Calculations on Sc<sub>2</sub>In<sub>2</sub>O (space group No. 166) with DFT-r2SCAN yield a computed band gap of 0.0 eV.